Calculated properties

Q: What does TM give for Al-site Sn (Sn_Al) (site 2 of 2) in orthorhombic Sr₃LaTaAl₃O₁₂ (space group #38) (substitution level 1/6) (remark: doubtful: it includes the strain energy of another functional's geometry)?
A: The energy of substitution is 2.26 eV.

Q: What does PET-OMat-S (machine-learned potential) give for La-site K (K_La) in tetragonal LaCo₂BP (space group #107) (substitution level 1/5)?
A: The energy of substitution is 2.52 eV.